{"formula": "monoclinic HfO2", "sg": "#14", "case": "copper in an interstitial position adjacent to a substitutional yttrium impurity at the hafnium site (Cu_{i}–Y_{Hf}), charge +1, spin 1/2, about C1 symmetry, nucleus: Hf with 7 O at 2.05 to 2.23 Å and 1 Cu at 2.55 Å, 2.55 Å from the atom with the most spin", "xc": "PBEsol on HSE06 geometries", "net spin on the atom (in its Voronoi cell) [electrons]": -0.005}
{"formula": "Cl diffusion along the coincidence interface of Cu(111) with C-terminated 3C-SiC(-1-1-1)", "case": "matched at 13:9 surface cells, rotated by 13.9°, SiC strained by -1.4% and -1.4%", "xc": "DFT (r2SCAN)", "remark": "this method missed its lab check; an idealized interface", "energy of the substitutional Cl above the most stable state of Cl there [eV]": 0.20, "energy of the pair of substitutional Cl and a vacancy on Cu sites above the most stable state of Cl there [eV]": 0.00}
{"formula": "RhCl(CO)2 adsorbed on the Si-terminated (011) surface of MnP-type RhSi (axes b < a < c) with 7.6 Cl per nm² adsorbed beforehand", "case": "1.58 nm² of surface per periodic cell", "xc": "rev-vdW-DF2", "remark": "this method missed its lab check on clean surfaces; the layer rearranges into a higher form than its reference, and a lower one may exist; an adsorbed state may be short-lived; it may split as it lands", "change in adsorption energy from the clean surface (positive if weaker) [eV]": 1.43}
{"formula": "zinc-blende GeSi", "sg": "#216", "case": "substitutional zirconium impurity at the silicon site (ZrSi), ordered structure, neutral charge state, off-center Zr", "xc": "HSE06 (partly with r²SCAN force constants) + T-matrix", "remark": "not checked against measurements; from a small supercell, whose images affect the defect strongly; the real, disordered material conducts heat much less well", "lowest resonant phonon-scattering frequency (sharp or broad, from the scattering phase shifts) [THz]": 2.1}
{"formula": "near-interface Si dangling bond with three Si back-bonds at HfO2/Si(001)", "case": "0.6 Å into the Si from interface 1, the upper (001) face of Si against HfO2, total charge 0, reaction: Si• + NH3 → Si-NH2 + H", "xc": "hybrid DFT (HSE06)", "remark": "one path at one site in one model; the bonds that change differ from those named; the released atom ends up bonded, not free; the products have a lower arrangement; not checked against measurements", "reverse barrier [eV]": 0.80}
{"formula": "Al(dmap)I adsorbed on Al/Cu-terminated η2-CuAl(001) (axes b < c < a)", "case": "dmap: 1-dimethylamino-2-propoxide", "xc": "RPBE//rev-vdW-DF2", "remark": "the same calculation in rev-vdW-DF2 missed its lab check", "formation energy (against Al(s), CH4(g), H2O(g), NH3(g), HI(g) and H2(g)) [eV]": 2.85}
{"formula": "borophosphosilicate glass with three B and two P to 14 Si (modelled as Si28B6P4O75)", "case": "reaction B-O + HBr → B-Br + H-O of one molecule with one B-O bond, mean over 3 typical bonds", "xc": "PBE0-D3(BJ) on r²SCAN+rVV10 geometries", "remark": "barely checked against measurements; the glass is a bond-switching model; probably about 0.2 eV too low, to judge by coupled cluster on molecules; at some sites the attacked bond doesn't fully break; at some sites a higher saddle may lie on the way", "transition-state energy (relative to the free gas and the empty glass) [eV]": 1.50, "activation barrier (from the molecule's lowest state beside the bond) [eV]": 1.47}
{"formula": "amorphous Si3N4 surface with 4.3 F/nm² and 4.3 NH/nm²", "case": "etch step (*N)2(*NH)SiF + HF(g) + NH3(g) → (*N)(*NH)SiF2 + *NH + NH3(g) (HF breaking the Si-N back bond (to *N), with NH3 as the proton's relay), central Si with r(Si–F) = 1.59 Å and r(Si–N) = 1.69, 1.80, 1.84 Å before reaction, scissile bond 1.84 Å, A_cell = 1.16 nm²", "xc": "RPBE//r²SCAN+rVV10", "remark": "r2SCAN+rVV10 missed its lab check on barriers; its edge-sharing tetrahedra may be unusually reactive; one patch of a glass that a learned potential made; one site of one small amorphous model; the surface is metastable, as it has a lower form", "activation barrier (from the adsorbed state) [eV]": 0.74, "transition-state energy (relative to the separated reactants) [eV]": -0.02, "reverse barrier (from the adsorbed products) [eV]": 1.75, "overall barrier (largest rise from any state to a later one, desorption included) [eV]": 0.74}